Computed values

TASK run on an O vacancy with 2 La in place of 2 Hf beside it near the interface of amorphous HfO2 on monolayer MoS2, 1.1 Å into the amorphous HfO2 from interface 1 (remark: one site in one model; shallow levels aren't counted; the defect moves or rebonds away from this site; a nearby site is lower; a lower state of another sort isn't counted; includes a wider rearrangement of the stack) finished: stable charge with the Fermi level at the VBM of monolayer MoS2 = 1 e, stable charge with the Fermi level at the CBM of monolayer MoS2 = 0.00 e